DFT results

formula	space group	system	method	remark	result
a-InGaZnO (In:Ga:Zn = 2:2:1)	-	O atom (neighbours Ga at 1.85 Å (which has 4 O), Ga at 1.85 Å (4 O), In at 2.15 Å (5 O)), non-defective cell, melt-quench realization 4	LAK ΔSCF on r2SCAN geometries	not checked against measurements; a learned potential made the glass	core-level O 1s binding-energy shift (relative to its element's mean in the defect-free film) 0.36 eV
a-InGaZnO (In:Ga:Zn = 5:1:6)	-	O atom (neighbours Ga at 1.85 Å (which has 4 O), Zn at 2.03 Å (4 O), In at 2.13 Å (5 O); 3.26 Å from the defect) at an O vacancy (charge +2; the missing O was bonded to 3 In; nearest metals In at 2.3 Å, In at 2.5 Å, In at 3.0 Å, In at 3.2 Å and In at 3.3 Å)	LAK ΔSCF on r2SCAN geometries	not checked against measurements; a learned potential made the glass; includes a lasting rearrangement of the glass; without the cell's charged background, about 0.2 eV higher per unit of positive charge	core-level O 1s binding-energy shift (relative to its element's mean in the defect-free film) -0.02 eV
α-cristobalite SiO2(101) slab with single (Q3) silanols at a coverage of 4.9 nm⁻²	-	O atom (in C6H20HfN3O3Zr; bonded to H, Hf and Zr) of the adsorbed product of the step Hf-O-H* + Zr(NMe2)4 → Hf-O-Zr(NMe2)3* + HNMe2 (earlier: HfCl4 binds at O-H and loses Cl as HCl, then H2O replaces the grafted group's Cl with OH, releasing HCl (three times)), coverage = 0.61/nm2	PBEsol ΔSCF on r2SCAN+rVV10 geometries	not checked against measurements; the product may have lower forms	core-level O 1s binding-energy shift (relative to O bonded to 2 H in gaseous H2O) -2.20 eV
dimerized Si(100) (2×1) fully covered by OH/H pairs, one per dimer, with the OH groups in line along one side of the row	-	O atom (in C3H6O2; bonded to C, and to Si of the surface) of reacted EtCOOH (inserted into a surface Si-Si bond), coverage = 0.85/nm2	r2SCAN ΔSCF on r2SCAN+rVV10 geometries	not checked against measurements; other products may be lower	core-level O 1s binding-energy shift (relative to O bonded to C in gaseous EtCOOH) -1.71 eV; initial-state part of the O 1s shift (relative to O bonded to C in gaseous EtCOOH) 0.74 eV; final-state (screening) part of the O 1s shift (relative to O bonded to C in gaseous EtCOOH) -2.45 eV
amorphous In-Ga-Zn oxide (In:Ga:Zn = 2:3:1)	-	O atom (neighbours Ga at 1.84 Å (which has 4 O), Zn at 1.92 Å (4 O), Zn at 1.98 Å (4 O); 2.78 Å from the defect) at interstitial H (charge -1; as H on metal; nearest metals Zn at 1.6 Å, Ga at 2.6 Å, Ga at 2.7 Å, Ga at 3.1 Å and Ga at 3.1 Å)	HSE06 ΔSCF on r2SCAN geometries	not checked against measurements; a learned potential made the glass; usually not the lowest form at this charge; without the cell's charged background, about 0.2 eV higher per unit of positive charge	core-level O 1s binding-energy shift (relative to its element's mean in the defect-free film) -0.08 eV
sapphire (Al2O3)	-	F replacing O, charge -1, atom: O with 3 Al at 1.81 to 1.85 Å and 1 F at 2.23 Å, 2.2 Å from the defect	PBEsol ΔSCF on r2SCAN geometries	such values missed their lab check	core-level O 1s binding-energy shift (relative to the perfect crystal) -1.16 eV
amorphous SiO2 on amorphous InGaZnO4 (model 2)	-	O atom (bonded to 2 Si at 1.61 to 1.62 Å with an angle of 122°; 5.9 Å into the amorphous SiO2 from the interface) in a stack	HSE06 ΔSCF	atoms' shifts narrowly missed their lab check; one small model of the interface; includes this model's interface dipole	core-level O 1s binding-energy shift (relative to the mean line inside the amorphous InGaZnO4) 1.67 eV
hydroxylated (0001) surface of hexagonal La2O3 with 10.0 OH groups per nm²	-	surface O atom (bonded to 2 La, and to Hf of the adsorbate; 0.3 Å below the adsorbate-free surface's top heavy atom) beside the adsorbed product of the step O-H* + Hf(NMe2)4 → O-Hf(NMe2)3* + HNMe2, coverage = 0.83/nm2	PBEsol ΔSCF on r2SCAN+rVV10 geometries	its lab check passed, but had no case like this; one of several forms of this termination; the surface is metastable, as it has a lower form; the substrate's O line converged slowly; the product may have lower forms; a little less sure, as it converged slowly	core-level O 1s binding-energy shift (relative to the substrate's own line) 0.17 eV
nitrided SiO2 layer on (110)-oriented Si	-	O atom (bonded to 2 Si at 1.63 to 1.64 Å with an angle of 144°; 3.4 Å from the defect's centre; 0.5 Å into the amorphous SiO2 from the interface) at a Si dangling bond (backed by three Si, a centre of the Pb family) (charge +1; 1.3 Å into the Si from the interface) in a stack	HSE06 ΔSCF	atoms' shifts narrowly missed their lab check; one small model of the interface	core-level O 1s binding-energy shift (relative to the same atom without the defect) 0.48 eV
InGaZnO4 in a low-density amorphous state at 4.75 g/cm³	-	O atom (neighbours Zn at 1.94 Å (which has 4 O), In at 2.04 Å (5 O), In at 2.20 Å (3 O); 3.68 Å from the defect) at an O vacancy holding one H (charge -1; as H on metal; the missing O was bonded to 2 In and 1 Ga; nearest metals Ga at 1.7 Å, In at 1.9 Å, Ga at 3.3 Å, Zn at 3.6 Å and In at 3.7 Å)	LAK ΔSCF on r2SCAN geometries	not checked against measurements; a learned potential made the glass; it may ionize in a larger cell; metals trap two of the electrons, and in HSE06 such forms are almost never as stable as charge +1; without the cell's charged background, about 0.2 eV higher per unit of positive charge	core-level O 1s binding-energy shift (relative to its element's mean in the defect-free film) -1.37 eV
β-Ga2O3	C2/m	Bi replacing Ga, charge 0, on the Ga site with 6 O at 1.94 to 2.07 Å, atom: O with 3 Ga at 1.86 to 1.99 Å, 3.1 Å from the defect	PBEsol ΔSCF on r2SCAN geometries	such values missed their lab check	core-level O 1s binding-energy shift (relative to the same site in the perfect crystal) 0.24 eV; core-level O 1s binding-energy shift (relative to the mean over O's sites in the perfect crystal) 0.35 eV
Mo(110)-(2×1) with 0.5 ML of O in threefold hollow sites	-	O atom (in C5MoO5; bonded to C, and to Mo of the surface; O-C 1.18 Å, O-surface Mo 2.46 Å) of reacted Mo(CO)6 (split into C5MoO5 (on Mo and O) and CO (on Mo)), coverage = 0.89/nm2	r2SCAN ΔSCF on r2SCAN+rVV10 geometries	not checked against measurements; other products may be lower	core-level O 1s binding-energy shift (relative to O bonded to C in gaseous hexacarbonylmolybdenum, after adding the adsorbate-free surface's work function) -2.77 eV; initial-state part of the O 1s shift (relative to O bonded to C in gaseous hexacarbonylmolybdenum, after adding the adsorbate-free surface's work function) -0.01 eV; final-state (screening) part of the O 1s shift (relative to O bonded to C in gaseous hexacarbonylmolybdenum, after adding the adsorbate-free surface's work function) -2.76 eV
Al2O3 on GaAs(001) (Ga-term.)	-	O atom (bonded to 3 Al at 1.75 to 1.87 Å; 1.9 Å into the amorphous Al2O3 from the interface) in a stack	r2SCAN ΔSCF on HSE06 geometries	atoms' shifts narrowly missed their lab check; one small model of the interface	core-level O 1s binding-energy shift (relative to the mean line inside the amorphous Al2O3) 0.42 eV
monoclinic HfO2(010) between W(110) electrodes with 5.6 more O per nm²	-	O atom (bonded to 1 Al at 1.89 Å, 1 W at 2.01 Å and 1 Hf at 2.09 Å; bonded to the added Al; 2.0 Å into the monoclinic HfO2(010) from the electrode's outer plane) at Al on Hf's site (3.0 Å into the monoclinic HfO2(010) from the electrode's outer plane) in a stack	PBEsol ΔSCF on r2SCAN geometries	atoms' shifts narrowly missed their lab check; one small model of the interface	core-level O 1s binding-energy shift (relative to the same atom without the defect) -0.27 eV; initial-state part of the O 1s shift (relative to the same atom without the defect) -0.31 eV; final-state (screening) part of the O 1s shift (relative to the same atom without the defect) 0.04 eV
bare Rh(111)	-	O atom (bonded to C; O-C 1.14 Å; one of 2 alike) of intact adsorbed dicobalt hexacarbonyl tert-butylacetylene, coverage 1.01 per nm²	RPBE ΔSCF on r2SCAN+rVV10 geometries	not checked against measurements; at best metastable, as a reacted form is lower	core-level O 1s binding-energy shift (relative to O bonded to C in gaseous CCTBA, after adding the adsorbate-free surface's work function) -1.78 eV
a-InGaZnO (In:Ga:Zn = 10:1:1)	-	hydroxyl's O at interstitial H (charge +1)	r2SCAN ΔSCF	a learned potential made the glass; without the cell's charged background, about 0.2 eV higher per unit of positive charge; some sites aren't minima in HSE06; some sites include a lasting rearrangement of the glass	core-level O 1s binding-energy shift (relative to its element's mean in the defect-free film, mean over 15 sites) 1.59 eV; core-level O 1s binding-energy shift (relative to its element's mean in the defect-free film, lowest of 15 sites) 0.79 eV; core-level O 1s binding-energy shift (relative to its element's mean in the defect-free film, highest of 15 sites) 2.32 eV; core-level O 1s binding-energy shift (relative to its element's mean in the defect-free film, mean over the 4 sites where it's bonded to 2 In) 1.47 eV; core-level O 1s binding-energy shift (relative to its element's mean in the defect-free film, mean over the 4 sites where it's bonded to 2 In and 1 Zn) 1.68 eV; core-level O 1s binding-energy shift (relative to its element's mean in the defect-free film, mean over the 7 sites where it's bonded to 3 In) 1.61 eV
amorphous In-Ga-Zn oxide (In:Ga:Zn = 2:1:2)	-	hydroxyl's O at interstitial H (charge +1)	LAK ΔSCF on r2SCAN geometries	a learned potential made the glass; without the cell's charged background, about 0.2 eV higher per unit of positive charge; some sites aren't minima in HSE06; some sites include a lasting rearrangement of the glass	core-level O 1s binding-energy shift (relative to its element's mean in the defect-free film, mean over 14 sites) 1.57 eV; core-level O 1s binding-energy shift (relative to its element's mean in the defect-free film, lowest of 14 sites) 0.90 eV; core-level O 1s binding-energy shift (relative to its element's mean in the defect-free film, highest of 14 sites) 2.59 eV; core-level O 1s binding-energy shift (relative to its element's mean in the defect-free film, mean over the 3 sites where it's bonded to 2 In and 1 Zn) 1.22 eV; core-level O 1s binding-energy shift (relative to its element's mean in the defect-free film, mean over the 3 sites where it's bonded to 1 In and 1 Zn) 1.32 eV
amorphous InGa3Zn2O8 with an amorphous Al2O3 overlayer	-	O atom (bonded to 2 Al at 1.76 to 1.91 Å and 1 In at 2.11 Å; 0.9 Å into the amorphous Al2O3 from the interface) in a stack	r2SCAN ΔSCF on HSE06 geometries	atoms' shifts narrowly missed their lab check; one small model of the interface; includes this model's interface dipole	core-level O 1s binding-energy shift (relative to the mean line inside the amorphous InGa3Zn2O8) -0.17 eV
a-InGaZnO (In:Ga:Zn = 3:1:1)	-	O atom (neighbours In at 2.01 Å (which has 5 O), In at 2.08 Å (6 O), In at 2.16 Å (5 O); 2.69 Å from the defect) at an O vacancy (charge +2; the missing O was bonded to 2 In and 2 Zn; nearest metals Zn at 2.2 Å, In at 2.4 Å, In at 2.5 Å, Zn at 2.7 Å and Ga at 3.4 Å)	LAK ΔSCF on r2SCAN geometries	not checked against measurements; a learned potential made the glass; without the cell's charged background, about 0.2 eV higher per unit of positive charge	core-level O 1s binding-energy shift (relative to its element's mean in the defect-free film) -0.15 eV
amorphous In-Ga-Zn oxide (In:Ga:Zn = 1:1:2)	-	O atom (neighbours Ga at 1.82 Å (which has 4 O), Ga at 1.86 Å (4 O), Ga at 2.26 Å (6 O); 3.68 Å from the defect) at an O vacancy holding one H (charge +1; as H on metal; the missing O was bonded to 1 In and 2 Zn; nearest metals Zn at 1.8 Å, In at 2.0 Å, Zn at 2.8 Å, Zn at 2.9 Å and Zn at 3.0 Å)	r2SCAN ΔSCF	not checked against measurements; a learned potential made the glass; without the cell's charged background, about 0.2 eV higher per unit of positive charge	core-level O 1s binding-energy shift (relative to its element's mean in the defect-free film) 0.24 eV
a-InGaZnO (In:Ga:Zn = 4:2:3)	-	O atom (neighbours Zn at 2.00 Å (which has 4 O), In at 2.09 Å (5 O), In at 2.20 Å (5 O), In at 2.45 Å (6 O); 2.23 Å from the defect) at an O vacancy (charge +2; the missing O was bonded to 2 In, 1 Ga and 1 Zn; nearest metals Zn at 2.0 Å, In at 2.3 Å, In at 2.4 Å, Ga at 2.5 Å and Ga at 2.7 Å)	r2SCAN ΔSCF	not checked against measurements; a learned potential made the glass; without the cell's charged background, about 0.2 eV higher per unit of positive charge	core-level O 1s binding-energy shift (relative to its element's mean in the defect-free film) 0.14 eV
amorphous Al2O3 on amorphous InGaZn4O7	-	O atom (bonded to 1 Sn at 1.97 Å, 1 In at 2.15 Å and 2 Zn at 2.15 to 2.25 Å; bonded to the added Sn; 3.6 Å into the amorphous InGaZn4O7 from the interface) at Sn on Zn's site with added H (charge +3; 3.3 Å into the amorphous InGaZn4O7 from the interface) in a stack	PBEsol ΔSCF on HSE06 geometries	atoms' shifts narrowly missed their lab check; one small model of the interface	core-level O 1s binding-energy shift (relative to the same atom without the defect) 1.31 eV; initial-state part of the O 1s shift (relative to the same atom without the defect) 1.30 eV; final-state (screening) part of the O 1s shift (relative to the same atom without the defect) 0.01 eV
ZrSiO4	I41/amd	vacancy of O, charge +2, atom: O with 2 Si at 1.65 to 1.75 Å and 1 Zr at 2.33 Å, 4.2 Å from the defect	HSE06 ΔSCF on r2SCAN geometries	such values missed their lab check	core-level O 1s binding-energy shift (relative to the perfect crystal) 1.80 eV
amorphous InGa3Zn2O8 with an amorphous HfO2 overlayer	-	O atom (bonded to 2 Ga at 1.94 to 2.15 Å, 1 Zn at 1.98 Å and 1 In at 2.21 Å; 2.3 Å from the defect's centre; 4.7 Å into the amorphous InGa3Zn2O8 from the interface) at an O vacancy (charge +2; 4.1 Å into the amorphous InGa3Zn2O8 from the interface) in a stack	PBEsol ΔSCF on HSE06 geometries	atoms' shifts narrowly missed their lab check; one small model of the interface; includes a wider rearrangement of the stack; atoms move off their sites	core-level O 1s binding-energy shift (relative to the mean line inside the amorphous InGa3Zn2O8 without the defect) 1.16 eV; initial-state part of the O 1s shift (relative to the mean line inside the amorphous InGa3Zn2O8 without the defect) 1.39 eV; final-state (screening) part of the O 1s shift (relative to the mean line inside the amorphous InGa3Zn2O8 without the defect) -0.23 eV